Calculated properties

tetragonal TiMnIr8 (P4/m) by GGA-PBEsol → energy of mixing from MnIr4 and TiIr4 in the I4/m structure -6.850 meV/atom, Poisson's ratio (Hill average) 0.244, longitudinal speed of sound in a polycrystal 5.473 km/s, transverse speed of sound in a polycrystal 3.186 km/s, elastic Debye temperature 437.9 K